Computed values

With r2SCAN, we obtain for the lithium cerium promethium selenide Li2CePmSe4 [P2/m] a total magnetic moment without the Pm 4f contribution of 0.00 μB per formula unit.

Calculations on the cerium promethium sulfide CePmS3 [Pnma] with r2SCAN yield a total magnetic moment without the Pm 4f contribution of 0.00 μB per formula unit.

Calculations on CePmO2I2 [P4mm] with r2SCAN+rVV10 yield a total magnetic moment without the Pm 4f contribution of 1 μB per formula unit and a magnetization excluding the Pm 4f moments of 0.077 T.